DFT results

* POCl3 (space group Pmn21): HSE06+D3 calculated energy gap 6.44 eV
* monoclinic BiVSe4 (space group C2/m): PET-OMat-S (machine-learned potential) (remark: doubtful: it includes the strain energy of another functional's geometry) heat of formation -0.35 eV atom⁻¹
* SrSe2 (space group Pnma): PBEsol (remark: doubtful: the k-mesh, or the interpolation on it, may be too coarse) calculated energy gap 0.00 eV
* trigonal SiC (space group P3m1), +2% uniaxial strain along [1-100], other dimensions held: PBEsol threshold energy for strong absorption (10 per micrometer) 4.469 eV, R(589 nm) 23.19 %, index of refraction n for 589 nm light 2.857, k at 589 nm 0.000, index of refraction n for 193 nm light 4.065, k at 193 nm 2.390; vs experiment: unstrained SiC (6H, P63mc): refractive index 2.6 (visible range)
* tetragonal EuCu2Si2 (space group I4/mmm), at 16 GPa: PBEsol+SOC net spin moment 1.31 Bohr magnetons per atom
* Zr2Te (space group Cmcm), -3% biaxial strain in the (010) plane: HSE06 calculated energy gap 0.00 eV
* W2Fe3As (space group P63/mmc): PET-OMat-S (machine-learned potential) polycrystalline shear modulus in the Voigt-Reuss-Hill approximation 110.0 GPa, Hill-averaged Young's modulus 283.4 GPa, elastic stiffness constant C11 384.0 GPa, elastic stiffness constant C12 166.8 GPa, elastic stiffness constant C13 139.3 GPa, elastic stiffness constant C33 358.7 GPa
* trigonal TiSn2O6 (space group P-31m): r2SCAN mean atomic volume 11.3 Å^3/atom